First-principles data

We ran LDA+SOC on a Cl-on-Se substitution (site 5 of 5) in TiHf3Se5Te3 [P3m1] (dopant: Cl, 20%) and found that its density of states within about 0.4 eV of the Fermi level is 0.450 states/eV per atom. When a Mg-on-Ti substitution (site 2 of 2) in V3TaTi4C4 [R3m] (sublattice concentration 1/8) is calculated with r2SCAN+SOC, the density of states within about 0.4 eV of the Fermi level is 0.688 states/eV per atom. We ran PBEsol on PbSrH6 [R-3] and found that its density of states within about 0.4 eV of the Fermi level is 0.093 states/eV per atom. When Hf2CuSi4 [Cmcm] is calculated with BEEF-vdW, the density of states within about 0.4 eV of the Fermi level is 0.257 states/eV per atom. When a neutral vacant Au site in InAuTi4N2 [P-6m2] (32-site supercell) is calculated with PBEsol, the density of states within about 0.4 eV of the Fermi level is 0.590 states/eV per atom. We ran HSE06 on Y6Se2S3 [C2/m] and found that its density of states within about 0.4 eV of the Fermi level is 0.487 states/eV per atom. When ZnCuPdLa [R3m] is calculated with HSE06, the density of states within about 0.4 eV of the Fermi level is 0.496 states/eV per atom. We ran r²SCAN on neutral Sc on the Zn site in ZnSc2Mg [P4/mmm] (32-site supercell) and found that its density of states within about 0.4 eV of the Fermi level is 0.977 states/eV per atom.